{"formula": "a-InGaZnO4 (low density, 5.53 g/cc)", "case": "O atom (bonded to 2 Ga and 1 Zn; 3.81 Å from the defect) at an O vacancy (charge +2; the missing O was bonded to 1 Ga and 2 Zn; nearest metals Zn at 2.2 Å, Ga at 2.3 Å, Zn at 2.5 Å, Zn at 3.1 Å and Ga at 3.7 Å)", "xc": "DFT-r2SCAN", "remark": "not checked against measurements; a learned potential made the glass; without the cell's charged background, about 0.2 eV higher per unit of positive charge; with the core hole its sign may differ", "O 1s binding energy shift without final-state effects, relative to the O average in the defect-free film [eV]": -0.18, "O 1s binding energy shift in the initial-state approximation, relative to the same atom without the defect [eV]": 0.08}